HSE06 on r2SCAN geometries predicts that a Ga atom (neighbours O at 1.83, 1.83, 1.88 and 1.89 Å; nearest metal In at 2.99 Å; 4.7 Å from the defect) at an O vacancy (charge +1; the missing O was bonded to 1 In and 2 Ga; nearest metals Ga at 1.7 Å, In at 2.7 Å, Ga at 2.9 Å, Ga at 3.0 Å and Zn at 3.1 Å) in a-In–Ga–Zn–O with cation ratio In:Ga:Zn = 1:2:1 (remark: not checked against measurements; a learned potential made the glass; this method's Ga and In couplings were 30 to 70% too small in two measured radicals; the isotropic part lacks core polarization; this form is never the stable one in HSE06) has an isotropic ⁶⁹Ga hyperfine coupling of 53.0 MHz, a principal ⁶⁹Ga hyperfine value (smallest in size) of 50.6 MHz, a principal ⁶⁹Ga hyperfine value (middle in size) of 50.8 MHz and a principal ⁶⁹Ga hyperfine value (largest in size) of 57.6 MHz.

DFT (PBEsol) gives the band of the rock of SiH3 bonded to Si (mixed with the rock of SiH2 bonded to two Si; 2 modes per cell) at the reacting site before the step Si2H5* → SiH* + SiH4(g) (at two bonded surface atoms (Si-Si2H5 and Si-H)) on otherwise H-terminated Si(110) (1.3 nm² surface cell) (remark: not checked against measurements; rough, from few k-points) an infrared intensity (per cell, summed over both in-plane directions) of 13 km/mol.

ωB97X-D3(BJ) gives the pre-reactive complex in the gas-phase insertion reaction of Al(CH₃)₂Cl with SiF₂ to give Al(SiClF₂)(CH₃)₂ (S = 0) an entropy at 298 K and 1 bar relative to the separated reactants of -167.6 J/(mol K), a Al-F distance (additional bond between the two reactants) of 1.87 Å, a Al-F Mayer bond order (additional bond between the two reactants) of 0.50 and a total Hirshfeld charge on the first reactant's atoms of 0.03 e.

LC-ωPBE-D3(BJ)/SMD//B3LYP-D4 predicts that the aqueous cleavage of the Si-C bond of SiF3-CH2CH2SiH3 (a cluster model of SiC or SiCO) by water (3 further explicit waters, in pure water, associative path) (remark: this method missed its lab check) has a Gibbs energy of the reactant complex relative to the separated reactants (25 °C) of 22.9 kJ/mol, a Gibbs energy of the first transition state relative to the separated reactants (Si-O forms and 2 H transfers, 25 °C) of 55.1 kJ/mol, a Gibbs energy of the intermediate relative to the separated reactants (adduct, 25 °C) of 30.1 kJ/mol, a Gibbs energy of the second transition state relative to the separated reactants (Si-C breaks and 3 H transfers, 25 °C) of 143.9 kJ/mol and a Gibbs energy of the product complex relative to the separated reactants (25 °C) of -61.7 kJ/mol.

transition-state theory on ωB97M-V predicts that the gas-phase reaction TaI5 + NH3 → TaI4(NH2) + HI (remark: not checked against measurements; the barrier from the reactants' complex may be much higher) has a log10 of the rate per molecule in s⁻¹ under 100 Pa of the co-reactant (200 °C) of -1.1, a log10 of the rate per molecule in s⁻¹ under 100 Pa of the co-reactant (300 °C) of -0.5 and a log10 of the rate per molecule in s⁻¹ under 100 Pa of the co-reactant (400 °C) of -0.1.

r2SCAN with semicore states predicts that an O atom (bonded to 1 In, 1 Ga and 1 Zn at 1.82 to 2.10 Å) (the higher in coupling of 2 such) in low-density a-InGaZnO₄ (ρ = 4.75 g/cm³) (quenched sample no. 8, free of defects) (remark: such values missed their lab check; a learned potential made the glass) has a quadrupole coupling C_Q of ¹⁷O of 5.86 MHz.

RPBE//rev-vdW-DF2 gives the reaction SiBr3I* → SiBr2I* + Br* on Si-terminated C49-TiSi2(021) (axes a < c < b) an energy of the transition state relative to the gas-phase reactant of 0.63 eV.

scalar-relativistic CCSD(T) predicts that a single gas-phase pair of neutral N and Pb atoms (lowest-energy state found, with respect to the isolated atoms) (remark: not checked against measurements; lacks spin-orbit coupling, which matters here; less sure, as one determinant describes the pair poorly) has an interaction energy (2 Å apart) of -2.060 eV.